LiMo2SbO8 (space group C2/c, monoclinic) / r2SCAN shifted to the HSE06 gap / refractive index at long wavelengths: 2.33 / electronic permittivity: 5.44 / refractive index at 589 nm: 2.45 / birefringence at long wavelengths: 0.212 / birefringence at 589 nm: 0.246 / Abbe number: 14
NiGaCr4S8 (space group F-43m, cubic) / r²SCAN / bulk over shear modulus: 1.89 / longitudinal sound speed: 6.26 km/s / transverse sound speed: 3.49 km/s / mean sound speed: 3.88 km/s / Debye temperature: 447 K / minimum lattice thermal conductivity: 1.1 W/(m K)
AgTaO2F2 (space group P2_1/m, monoclinic) / r²SCAN / energy above hull: 19 meV/atom / cohesive energy: 5.61 eV/atom / density: 6.90 g/cm³ / formation energy with spin-orbit coupling: -2.557 eV/atom
Sc4SbPTe2 (space group P2/m, monoclinic) / r²SCAN / colour CIELAB (L*): 65 / colour CIELAB (a*): 3 / colour CIELAB (b*): 0.00 / colour CIELAB (C*): 3
MnCoCuGa (space group F-43m) / r²SCAN / absorption of a small sphere in water (400 to 700 nm): 22 μm²/μm³ / absorption of a small sphere in water (700 to 1350 nm): 6.9 μm²/μm³
Sc6Sb2P (space group P-62m) / r²SCAN / plasma frequency: 1.83 eV / rms Fermi velocity: 2.00 ×10⁵ m/s / resistivity times mean free path: 32.5 ×10⁻¹⁶ Ω m² / lowest plasma frequency: 1.39 eV / highest plasma frequency: 2.49 eV / resistivity times mean free path along best axis: 17.7 ×10⁻¹⁶ Ω m²
Hf3Zn11 (space group Immm, orthorhombic) / r²SCAN / wavelength (dip in reflectance): 420 nm / reflectance (dip in reflectance): 43 %
CrCoRuSi (space group F-43m, cubic) / r²SCAN / interband ε2 (3 eV): 27 / interband ε2 (5 eV): 12
CrNi6Rh2 (space group C2/m, monoclinic) / r²SCAN / electrons per atom (filled shells, Cr 3d): 5.0 / band centre from the Fermi level (filled shells, Cr 3d): -2.64 eV / electrons per atom (filled shells, Ni 3d): 8.8 / band centre from the Fermi level (filled shells, Ni 3d): -2.27 eV / electrons per atom (filled shells, Rh 4d): 8.3 / band centre from the Fermi level (filled shells, Rh 4d): -3.26 eV
NiAlTeO6 (space group P4_2nm, tetragonal) / r2SCAN+U / energy above hull: 57 meV/atom / density: 5.75 g/cm³ / formation energy with spin-orbit coupling: -1.729 eV/atom
WFe3Si2 (space group P4/mmm, tetragonal) / r²SCAN / log moment slope with log volume: 7.85 / hydrostatic bulk modulus: 222 GPa
NiScF6 (space group R-3, rhombohedral) / HSE / calculated band gap: 3.57 eV